DFT results

Task: estimate the PET-MAD-S 1.6 (machine-learned potential) result for CaGaIn5 (space group P4/mmm).
Answer: lowest optical phonon at the zone centre (negative if imaginary) 19.90 cm⁻¹

Q: What does HISS give for Ca3La3Rh3PdPt2 (space group C2)?
A: The calculated band gap is 0.0 eV.

Q: What does PBEsol give for MgCdZn2Te4 (space group I-42m)?
A: The electron effective mass is 0.09 electron masses.

Q: What does HSE06+D3(BJ) give for InGa3TeSe3 (space group Cm)?
A: The electron effective mass is 0.14 electron masses.

Q: What does r2SCAN give for InB2NSb2 (space group Cm)?
A: The formation energy is 0.2 eV per atom.

Q: What does PET-OMAD-S (machine-learned potential) give for RhPTe (space group P213) (remark: without LO-TO splitting)?
A: The highest zone-center phonon is 349 cm⁻¹.

Q: What does PBEsol give for Sr3ZnO4 (space group I-42m)?
A: The lowest optical phonon at the zone centre (negative if imaginary) is 107.9 cm⁻¹, the mean electronic relative permittivity is 4.027, the long-wavelength refractive index (mean over directions) is 2.007 and the birefringence (extraordinary less ordinary index) is -0.100.

Task: estimate the PBEsol result for VPdGa (space group P-62m).
Answer: formation energy -0.3 eV per atom